Calculated properties

[PET-OMat-S (machine-learned potential)] Al2 Ga1 In1 Sb4 (space group Cm): volume = 31.7 Å³ per atom
[PET-OMat-S (machine-learned potential)] Ag1 Sb1 Sn1 (space group P4/nmm): volume = 26.3 Å³ per atom
[AM05] LuMoO4F (space group P-1): calculated band gap = 4.03 eV
[AM05] As1 Au1 Ca1 (space group Amm2): density of states within about 0.4 eV of the Fermi level = 0.266 states/eV per atom
[M06-SX] Rb1 Sb1 Zn1 (space group P63/mmc), on the lattice of KZnSb: calculated band gap = 1.36 eV
[HISS] Mg1 Pd2 Sr1 Zn2 (space group P-3m1) (remark: without LO-TO splitting): highest zone-center phonon frequency = 241 cm⁻¹
[DFT-HSE06] Hf1 S4 Sr2 (space group Pbam), +1% uniaxial strain along [010]: calculated band gap = 2.46 eV
[DFT-PBEsol] Ga1 Rh2 Ta1 (space group I4/mmm): volume = 14.5 Å³ per atom
[MACE-MPA-0+D3(BJ) (machine-learned potential)] O4 Si1 Sn1 (space group P63): formation energy = -2.20 eV per atom
[DFT-r2SCAN] chalcopyrite cadmium germanium diphosphide, -1.5% uniaxial strain along [001] (remark: without LO-TO splitting): highest zone-center phonon frequency = 386 cm⁻¹
[DFT-PBEsol] SrCu2Sn (space group R-3m): volume = 22.2 Å³ per atom
[DFT-HSE06] As1 Bi3 Ga4 (space group I-42m): volume = 29.5 Å³ per atom